We ran PW91 on Cd1 Pb1 Te2 in No. 160 and found that its CBM effective mass is 0.22 m_0.
We ran GGA-PBEsol on Ga2 O8 Sc2 Si1 in No. 12 (remark: doubtful: it includes the strain energy of another functional's geometry) and found that its heat of formation is -2.7 eV/atom.
When Br4 F1 Na5 in No. 139 (using the Ag5FBr4 cell parameters) is calculated with r2SCAN+D3(BJ), the theoretical lowest direct bandgap is 4.247 eV.
We ran PET-MAD-S 1.6 (machine-learned potential) on GeSi5 in P3m1 and found that its heat of formation is 0.0 eV/atom.